DFT results

crystal  symmetry  case  theory  remark  total spin magnetic moment of the cell [Bohr magnetons]  largest local spin magnetic moment μ_spin [Bohr magnetons]
tetragonal ordered Hf0.5Zr0.5SiO4  I-4m2  neutral Si monovacancy (site 1 of 2), 36-atom cell  PBE  -  4  0.767
Ca3PCl3  Pm-3m  Ge substituting for P, 1 in 4  revTPSS  -  1  0.287
Zn8S7Se  P3m1  Cl substituting for S (site 2 of 7), 14.3% Cl  PBEsol  doubtful  0.225  0.066
orthorhombic CrZrO3 (chromium zirconium oxide)  Pnma  N substitutional on O (2-fold site), 4.17% N  PBE+U  not the ground state  31  3.641